* silylation channel of the gas-phase HfF4 + SiHCl3 reaction leading to Hf(SiCl3)F3 + HF: PW6B95-D3(BJ)//ωB97X-D3(BJ) (remark: not checked against measurements; an atom bridges the metal and another atom in the product) reaction enthalpy at 298 K 208.2 kJ/mol
* gas-phase reaction between SiH3N(CH3)2 and atomic Br yielding SiH3N(CH2)(CH3) and HBr by abstraction: CCSD(T)//ωB97X-D3(BJ) reaction enthalpy at 298 K 18.2 kJ/mol
* exchange reaction WH(O)Cl3(g) + SiH4(g) → WH2(O)Cl2(g) + SiH3Cl(g): r2SCAN-D4//ωB97X-D3(BJ) (remark: not checked against measurements) reaction enthalpy at 298 K -3.5 kJ/mol
* gas-phase protolysis Ti(N(CH3)2)2Cl2 + HI → Ti(N(CH3)2)Cl2I + HN(CH3)2: r2SCAN-D4//ωB97X-D3(BJ) (remark: the same calculation in ωB97M-V missed its lab check on transition metals' reaction enthalpies) reaction enthalpy at 298 K -40.7 kJ/mol
* vapor-phase conversion of RhF6 to Rh((CH3)3CNH)F5 by protonolysis with (CH3)3CNH2 (byproduct HF): PW6B95-D3(BJ)//ωB97X-D3(BJ) (remark: the same calculation in ωB97M-V missed its lab check on transition metals' reaction enthalpies; a species has a lower, rearranged form; a species is a high-lying quartet, not what would really form) reaction enthalpy at 298 K -215.7 kJ/mol
* the gas-phase insertion In(CH3)3 + GeH2 → In(GeH2CH3)(CH3)2: CCSD(T)//ωB97X-D3(BJ) reaction enthalpy at 298 K -214.8 kJ/mol
* gas-phase reaction of SiHCl3 and Si(CH3)3(N(CH3)2) yielding SiCl3N(CH3)2 and SiH(CH3)3: PBE0-D3(BJ)//ωB97X-D3(BJ) (remark: not checked against measurements) reaction enthalpy at 298 K -20.6 kJ/mol
* vapor-phase conversion of ScCl3 to Sc(CH3C(O)O)Cl2 by protonolysis with CH3C(O)OH (byproduct HCl): r2SCAN-D4//ωB97X-D3(BJ) (remark: the same calculation in ωB97M-V missed its lab check on transition metals' reaction enthalpies) reaction enthalpy at 298 K -70.2 kJ/mol
* gas-phase conversion of SnClI3 to SnI4 via protonolysis by HI with release of HCl: ωB97M-V//ωB97X-D3(BJ) reaction enthalpy at 298 K -19.8 kJ/mol, Gibbs energy of reaction at 100 °C and 1 bar -12.8 kJ/mol, Gibbs energy of reaction at 200 °C and 1 bar -10.5 kJ/mol, Gibbs energy of reaction at 300 °C and 1 bar -8.3 kJ/mol, Gibbs energy of reaction at 400 °C and 1 bar -6.0 kJ/mol
* exchange reaction Ta(C2H5)F4(g) + Zn(C2H5)2(g) → Ta(C2H5)2F3(g) + Zn(C2H5)F(g): ωB97M-V//ωB97X-D3(BJ) (remark: not checked against measurements) reaction enthalpy at 298 K 61.5 kJ/mol, Gibbs energy of reaction at 100 °C and 1 bar 62.6 kJ/mol, Gibbs energy of reaction at 200 °C and 1 bar 62.7 kJ/mol, Gibbs energy of reaction at 300 °C and 1 bar 62.9 kJ/mol, Gibbs energy of reaction at 400 °C and 1 bar 63.0 kJ/mol
* gas-phase protolysis Ir(Me-amd)(CO)2 + HI → IrI(CO)2 + HMe-amd, HMe-amd: N,N'-dimethylacetamidine, Me-amd: N,N'-dimethylacetamidinate: PBE0-D3(BJ)//ωB97X-D3(BJ) (remark: the same calculation in ωB97M-V missed its lab check on transition metals' reaction enthalpies) reaction enthalpy at 298 K 42.3 kJ/mol
* Ir(CH2CHCH2)(CO)3 + SiH2Cl2 → IrH(CH2CHCH2)(SiHCl2)(CO)3 (gas phase, oxidative addition): ωB97M-V//ωB97X-D3(BJ) (remark: this method missed its lab check on transition metals' reaction enthalpies) reaction enthalpy at 298 K -69.9 kJ/mol, Gibbs energy of reaction at 100 °C and 1 bar -7.0 kJ/mol, Gibbs energy of reaction at 200 °C and 1 bar 10.7 kJ/mol, Gibbs energy of reaction at 300 °C and 1 bar 28.4 kJ/mol, Gibbs energy of reaction at 400 °C and 1 bar 46.0 kJ/mol
* gas-phase abstraction from MoOCl4 by GeH3 to form MoOCl3 and GeH3Cl: r2SCAN-D4//ωB97X-D3(BJ) (remark: the same calculation in ωB97M-V missed its lab check on transition metals' reaction enthalpies) reaction enthalpy at 298 K -169.5 kJ/mol
* gas-phase oxidative addition Ru(PhEt) + H2S → RuH(PhEt)(SH), PhEt: ethylbenzene: PW6B95-D3(BJ)//ωB97X-D3(BJ) (ωB97X-V for some structures) (remark: the same calculation in ωB97M-V missed its lab check on transition metals' reaction enthalpies) reaction enthalpy at 298 K -233.7 kJ/mol
* gas-phase conversion of Ta(CH3O)(CH3)2Cl2 to Ta(CH3O)2(CH3)Cl2 via protonolysis by CH3OH with release of CH4: r2SCAN-D4//ωB97X-D3(BJ) (remark: the same calculation in ωB97M-V missed its lab check on transition metals' reaction enthalpies) reaction enthalpy at 298 K -175.6 kJ/mol
* exchange reaction RhF6(g) + SiH(CH3)3(g) → RhHF5(g) + SiF(CH3)3(g): PW6B95-D3(BJ)//ωB97X-D3(BJ) (remark: not checked against measurements; a species has a lower, rearranged form) reaction enthalpy at 298 K -213.9 kJ/mol
* the gas-phase ligand exchange RuCl4 + GeH4 → RuHCl3 + GeH3Cl: PW6B95-D3(BJ)//ωB97X-D3(BJ) (remark: not checked against measurements; a ground state's spin is unsure) reaction enthalpy at 298 K -43.1 kJ/mol
* gas-phase conversion of GeCl3OH to GeCl2(OH)2 via protonolysis by H2O with release of HCl: ωB97M-V//ωB97X-D3(BJ) reaction enthalpy at 298 K 23.0 kJ/mol, Gibbs energy of reaction at 100 °C and 1 bar 23.8 kJ/mol, Gibbs energy of reaction at 200 °C and 1 bar 23.9 kJ/mol, Gibbs energy of reaction at 300 °C and 1 bar 23.8 kJ/mol, Gibbs energy of reaction at 400 °C and 1 bar 23.6 kJ/mol
* the gas-phase ligand exchange Rh(C2H4)2(acac) + SiH3N(CH3)2 → Rh(N(CH3)2)(C2H4)2 + SiH3OC(CH3)(CHC(CH3)(O)), acac: acetylacetonate: ωB97M-V//ωB97X-D3(BJ) (remark: not checked against measurements) reaction enthalpy at 298 K 159.1 kJ/mol, Gibbs energy of reaction at 100 °C and 1 bar 152.0 kJ/mol, Gibbs energy of reaction at 200 °C and 1 bar 150.0 kJ/mol, Gibbs energy of reaction at 300 °C and 1 bar 148.0 kJ/mol, Gibbs energy of reaction at 400 °C and 1 bar 145.9 kJ/mol
* exchange reaction InF3(g) + GeH4(g) → InHF2(g) + GeH3F(g): CCSD(T)//ωB97X-D3(BJ) (remark: not checked against measurements) reaction enthalpy at 298 K -32.2 kJ/mol
* exchange reaction MoOF4(g) + TiCl4(g) → MoOClF3(g) + TiCl3F(g): PBE0-D3(BJ)//ωB97X-D3(BJ) (remark: not checked against measurements) reaction enthalpy at 298 K -6.2 kJ/mol
* the gas-phase protolysis InCp + HBr → InBr + CpH: PW6B95-D3(BJ)//ωB97X-D3(BJ) reaction enthalpy at 298 K -38.9 kJ/mol
* gas-phase conversion of SiCl2(CH3)2 to SiCl3CH3 via protonolysis by HCl with release of CH4: PW6B95-D3(BJ)//ωB97X-D3(BJ) reaction enthalpy at 298 K -89.2 kJ/mol
* gas-phase reaction Sb(N(CH3)2)3 + CH3 → Sb(CH3NCH2)(N(CH3)2)2 + CH4: PW6B95-D3(BJ)//ωB97X-D3(BJ) reaction enthalpy at 298 K -70.6 kJ/mol